Computed values

| Compound | Space group | System | Functional | Remark | Specific surface energy [J m-2] | experiment |
|---|---|---|---|---|---|---|
| tetragonal Ru-Co-Al compound Ru₃CoAl₄ (100) | #139 | 6.2 Å film | GGA-PBEsol | - | 2.5 | - |
| trigonal CuNaBrI (112̄0) | #156 | 8.7 Å film | PET-OMAD-S (machine-learned potential) | - | 0.1 | - |
| tetragonal La-Ag-Ga compound La₆AgGa (100) | #139 | 13.3 Å film | LDA | doubtful: it includes the strain energy of another functional's geometry | 0.8 | - |
| W3MoCr2 | P4/mmm | (101) surface, 8.7 Å film | HSE | doubtful: it includes the strain energy of another functional's geometry | 4.0 | - |
| orthorhombic La-Rh-Sn compound La₂RhSn₄ (110) | #38 | 8.1 Å film | r²SCAN | - | 1.0 | - |
| monoclinic V-Cu-Ga compound V₂CuGa (010) | #11 | 9.4 Å film | LDA | doubtful: it includes the strain energy of another functional's geometry | 2.3 | - |
| orthorhombic La-Zr-Sn compound LaZr₂Sn (001) | #63 | 6.6 Å film | AM05 | doubtful: it includes the strain energy of another functional's geometry | 1.5 | - |
| monoclinic V-Pd compound V₅Pd₇ (110) | #12 | 10.3 Å film | GGA-PBEsol | - | 2.5 | - |
| tetragonal yttrium rhodium aluminum germanide Y₂RhAl₄Ge₂ (100) | #139 | 8.3 Å film | r²SCAN | - | 1.4 | - |
| tetragonal Cr-Fe compound Cr₄Fe₅ (100) | #139 | 8.3 Å film | r²SCAN | doubtful: the cells may be in different spin or electronic states, so their differences needn't come from the stated change | 2.0 | - |
| rhombohedral Pd-Ni compound PdNi₆ (112̄0) | #166 | 6.3 Å film | MEAM (force field) | - | 1.9 | - |
| orthorhombic Nb-Mo compound NbMo₄ (010) | #69 | 9.0 Å film | GGA-PBEsol | - | 3.0 | - |
| rhombohedral chromium zinc carbide Cr₂ZnC (112̄0) | #166 | 8.4 Å film | GGA-PBEsol | - | 2.7 | - |
| fcc palladium (311) | - | 10.5 Å film | GGA-PBEsol | - | 2.0 | Pd (fcc, Fm-3m): mean surface energy = 2.1 J/m² |
| tetragonal Ti-Co-Cu compound Ti₅Co₄Cu (110) | #123 | 8.3 Å film | EAM (force field) | - | 1.7 | - |
| tetragonal Sn₂Pb₃SeTe₄ (110) | #139 | 12.6 Å film | GGA-PBEsol | - | 0.2 | - |
| monoclinic Au-Zn-Al compound Au₅Zn₂Al₂ (010) | #12 | 8.7 Å film | r²SCAN | - | 0.8 | - |
| cubic Sc-Ru-Ni compound Sc₂RuNi (110) | #225 | 4.4 Å film | HISS | doubtful: it includes the strain energy of another functional's geometry | 1.8 | - |
| IrSbS | Pca21 | (100) surface, 6.0 Å film | r²SCAN | - | 1.2 | - |
| Ga3B2P3Sb2 | R3m | (11-20) surface, 3.8 Å film | r²SCAN | - | 0.4 | - |
| orthorhombic Ti-Ru-Ir compound Ti₆Ru₅Ir (001) | #71 | 6.5 Å film | MS-PBEl | doubtful: it includes the strain energy of another functional's geometry | 2.8 | - |
| tetragonal Ta-Nb-Mn compound Ta₃Nb₄Mn (110) | #123 | 4.5 Å film | HISS | doubtful: it includes the strain energy of another functional's geometry | 2.0 | - |
| V3AsN | Cmcm | (110) surface, 8.8 Å film | r²SCAN | - | 1.9 | - |
| tetragonal SrH₄N₂ (001) | #141 | 8.2 Å film | GGA-PBEsol | - | 0.4 | - |
| Fe6Ga | R-3m | (0001) surface, 5.7 Å film | HISS | doubtful: it includes the strain energy of another functional's geometry | 2.4 | - |
| cubic V-Ru-Ir-Ga compound VRuIrGa (110) | #216 | 6.4 Å film | BEEF-vdW | doubtful: it includes the strain energy of another functional's geometry | 1.9 | - |
| tetragonal Zr-Ta-Nb compound ZrTa₂Nb₃ (110) | #123 | 4.7 Å film | HSEsol | doubtful: it includes the strain energy of another functional's geometry | 2.3 | - |
| LiNbO3-type MgTiO3 | R3c | (11-20) surface, 5.1 Å film | LDA+U | - | 1.7 | - |
| hexagonal La-Ni-In compound LaNiIn (101̄0) | #189 | 19.2 Å film | PET-OMat-S (machine-learned potential) | - | 0.9 | - |
| monoclinic lead copper fluoride PbCuF₄ (010) | #12 | 11.5 Å film | SevenNet-0 (machine-learned potential) | doubtful: the cells may differ in a second way, such as a distortion that only some of them made, so their differences needn't come from the stated change | 0.3 | - |
| tetragonal hafnium silver germanide HfAgGe₂ (100) | #129 | 5.8 Å film | rev-vdW-DF2 | doubtful: it includes the strain energy of another functional's geometry | 1.7 | - |
| orthorhombic Nb₃SiN (110) | #63 | 6.3 Å film | MACE-MPA-0 (machine-learned potential) | - | 2.1 | - |